Calculated properties

According to r²SCAN, 6H-ZnS has a directionally averaged hole effective mass (harmonic mean) of 0.436 mₑ. Experiment gives ZnS (phase not stated) a hole mass of 0.58 m_e (300 K, zincblende and wurtzite not distinguished).
At the HSE06+D3(BJ) level, C6H10INO2 (No. 2) (2 GPa) (remark: doubtful) shows a directionally averaged hole effective mass (harmonic mean) of 2.701 mₑ.
According to MVS, KRhSe2 (R-3m) (-1% uniaxial strain along [0001]) has a directionally averaged hole effective mass (harmonic mean) of 1.292 mₑ.
At the GLLB-SC level, vacancy-ordered double perovskite Cs2PtCl6 (Fm-3m) (-0.8% uniaxial strain along [110]) (remark: doubtful) shows a directionally averaged hole effective mass (harmonic mean) of 4.429 mₑ.
At the r²SCAN level, Li2RbTlTeSe (No. 6) (+3% biaxial strain in (001), no Poisson relaxation) shows a directionally averaged hole effective mass (harmonic mean) of 0.536 mₑ.
At the r²SCAN level, VLi3SSe3 (No. 160) (remark: doubtful) shows a directionally averaged hole effective mass (harmonic mean) of 1.597 mₑ.
According to GGA-PBEsol, γ-TaNO (+0.8% equibiaxial strain in (100)) (remark: doubtful) has a directionally averaged hole effective mass (harmonic mean) of 1.084 mₑ.
According to r²SCAN, pavonite (Bi3AgS5) (+1.5% equibiaxial strain in (100)) has a directionally averaged hole effective mass (harmonic mean) of 0.785 mₑ, an energy difference ΔE with respect to the unstrained lattice of 2.118 meV/atom and a direction-averaged in-plane stress σip (positive for tension) of 0.922 GPa.
At the AK13 level, C14H24Si2 (No. 12) (2 GPa) (remark: doubtful) shows a directionally averaged hole effective mass (harmonic mean) of 3.862 mₑ.
At the r²SCAN level, ilmenite-type MgGeO3 (No. 148) (+0.5% [0001] uniaxial strain) shows a directionally averaged hole effective mass (harmonic mean) of 1.854 mₑ, an energy difference ΔE with respect to the unstrained lattice of 0.149 meV/atom and a uniaxial tensile stress (negative in compression) of 1.417 GPa.
At the r²SCAN level, PbHfS3 (R3c) (-2.4% biaxial strain in the (0001) plane) shows a directionally averaged hole effective mass (harmonic mean) of 0.632 mₑ, an energy difference ΔE with respect to the unstrained lattice of 12.95 meV/atom and a direction-averaged in-plane stress σip (positive for tension) of -3.596 GPa.
According to r²SCAN, ordered Si0.5Ge0.5O2 (No. 65) has a directionally averaged hole effective mass (harmonic mean) of 1.290 mₑ.
According to BEEF-vdW, BiSc2LiO6 (No. 146) (remark: doubtful) has a directionally averaged hole effective mass (harmonic mean) of 2.220 mₑ.
At the AK13 level, 15R-SiC (+1.5% [11-20]/[1-100] shear strain) shows a directionally averaged hole effective mass (harmonic mean) of 0.749 mₑ. Experiment gives unstrained SiC (4H, P63mc) a hole mass of 1 m_e (density-of-states).
At the r²SCAN level, an ultrathin sheet of PbI2 (in-plane εxx = εyy = -0.5%) shows a directionally averaged hole effective mass (harmonic mean) of 1.237 mₑ, an energy difference ΔE with respect to the unstrained lattice of 0.217 meV/atom and a mean normal membrane stress (tension positive) of -0.100 N/m.
At the LDA level, ZnCdPb2O2S2 (No. 156) (remark: doubtful) shows a directionally averaged hole effective mass (harmonic mean) of 1.164 mₑ.
At the r²SCAN level, MgBeHg2Te4 (P3m1) shows a directionally averaged hole effective mass (harmonic mean) of 0.181 mₑ, a Hill-averaged shear modulus GH of 15.16 GPa, a modulus of elasticity (Hill average) of 40.61 GPa, an elastic stiffness coefficient c11 of 59.83 GPa and an elastic stiffness coefficient c12 of 32.86 GPa.
At the vdW-DF-cx level, ScLuCs2S4 (No. 166) shows a directionally averaged hole effective mass (harmonic mean) of 0.540 mₑ.
At the GGA-PBEsol level, Al2ScLaO6 (No. 123) (9 GPa) shows a directionally averaged hole effective mass (harmonic mean) of 0.815 mₑ.
According to r²SCAN+D3(BJ), C6F4I2 (P21/c) (-2% biaxial strain in the (001) plane) (remark: doubtful) has a directionally averaged hole effective mass (harmonic mean) of 1.784 mₑ.
According to mBEEF, FeNaK2Br6 (No. 225) (remark: not the ground state; doubtful) has a directionally averaged hole effective mass (harmonic mean) of 1.354 mₑ.
At the BEEF-vdW level, AgSc5Se8 (No. 82) shows a directionally averaged hole effective mass (harmonic mean) of 0.801 mₑ.
According to r²SCAN, SnKH (No. 11) has a directionally averaged hole effective mass (harmonic mean) of 0.494 mₑ, a Hill-averaged shear modulus GH of 10.39 GPa, a modulus of elasticity (Hill average) of 25.78 GPa, a Hill-averaged Poisson ratio of 0.241 and a vL (polycrystal) of 3.080 km/s.
At the GGA-PBEsol level, trigonal Se (P3121) (+4.5% shear strain between [11-20] and [0001]) shows a directionally averaged hole effective mass (harmonic mean) of 0.445 mₑ. When unstrained Se (trigonal, P3121) is measured, the hole mass is 1.4 m_e (density-of-states).
At the rVV10 level, C9H8ClNO3 (No. 2) (3 GPa) (remark: doubtful) shows a directionally averaged hole effective mass (harmonic mean) of 3.760 mₑ.
At the HSE level, CsHgScF6 (P312) (remark: doubtful: two programs disagree under PBEsol) shows a directionally averaged hole effective mass (harmonic mean) of 6.020 mₑ.
At the r²SCAN+D3(BJ) level, GeH3BCl5NSi (No. 11) (1 GPa) shows a directionally averaged hole effective mass (harmonic mean) of 2.260 mₑ.
At the rVV10 level, C16Co3CrNO14 (No. 11) (4 GPa) shows a directionally averaged hole effective mass (harmonic mean) of 4.869 mₑ.
According to N12, chalcopyrite ZnSiAs2 (No. 122) (under uniaxial strain of +3.6% in the [001] direction, other dimensions fixed) has a directionally averaged hole effective mass (harmonic mean) of 0.152 mₑ.
According to HSE, MnKFrF5 (No. 47) has a directionally averaged hole effective mass (harmonic mean) of 2.603 mₑ, a Hill-averaged shear modulus GH of 8.54 GPa, a modulus of elasticity (Hill average) of 22.67 GPa, a largest local spin magnetic moment μ_spin of 3.462 μ_B, a Hill-averaged Poisson ratio of 0.328 and a vL (polycrystal) of 2.826 km/s.
According to GGA-PBEsol, SnZn2F6 (P-62m) (remark: doubtful) has a directionally averaged hole effective mass (harmonic mean) of 2.272 mₑ.
According to GGA-PBEsol, CdCN2 (R-3m) (remark: doubtful) has a directionally averaged hole effective mass (harmonic mean) of 0.819 mₑ.